H₂O₂ + In(OH)₂(PH₂)(H₂O) → H₂O + In(OH)₂(OPH₂)(H₂O) (in water), pure water as a continuum only, non-dissociated solutes at 1 mol/L by DLPNO-CCSD(T)/CBS//B3LYP-D4 plus ωB97M-V/SMD solvation (remark: checked against only a few measurements) → ΔG_rxn at 25 °C -305.8 kJ/mol
HF + GeH₂F(GeH₃) → GeHF₂(GeH₃) + H₂ (in water), pure water as a continuum only, non-dissociated solutes at 1 mol/L by ωB97M-V/C-PCM//B3LYP-D4 (remark: checked against only a few measurements) → ΔG_rxn at 25 °C -42.2 kJ/mol
HF + GeF(GeH₃)₃ → GeF₂(GeH₃)₂ + GeH₄ (in water), pure water as a continuum only, non-dissociated solutes at 1 mol/L by ωB97M-V/C-PCM//B3LYP-D4 (remark: checked against only a few measurements) → ΔG_rxn at 25 °C -37.1 kJ/mol
H₂O + GeH(GeH₃)₃ → H₂ + Ge(OH)(GeH₃)₃ (in water), pure water as a continuum only, non-dissociated solutes at 1 mol/L by ωB97M-V/C-PCM//B3LYP-D4 (remark: checked against only a few measurements) → ΔG_rxn at 25 °C 7.8 kJ/mol